Formula; Space group; Case; Functional; Remark; Local p-channel spin population (PAW-sphere projection) [electrons]
Ga1 In1 O4 Zn1; P2/m, monoclinic; defect pair of an O self-interstitial and Sn incorporated on the Ga sublattice (O_i–Sn_Ga), Ga and Zn ordered in rows, charge 0, spin 1/2, about C1 symmetry, nucleus: O with 1 Ga at 1.84 Å, 2 Zn at 2.14 to 2.15 Å and 1 In at 2.38 Å, with the most spin; HSE06; this charge is never the stable one; 0.460